Computed values

| formula | space group | system | theory | remark | result |
|---|---|---|---|---|---|
| RaCrS₂ | P4/nmm | under biaxial strain of +4.5% in the (001) plane | DFT-PBEsol | - | calculated band gap 0.0 eV |
| TaCo4Al3 | I4/mmm | - | DFT (LDA) | doubtful: it includes the strain energy of another functional's geometry | formation energy -0.6 eV/atom |
| Sr₂CrNbO₆ | C2/m | ferromagnetic (010) sheets with alternating magnetization | mTASK | - | largest spin moment on one atom 2.953 μB |
| BaZnO₂ (barium zincate) | P3₁21 | under biaxial strain of -2.4% in the (10-10) plane | hybrid DFT (HSE06) | - | calculated band gap 4.1 eV |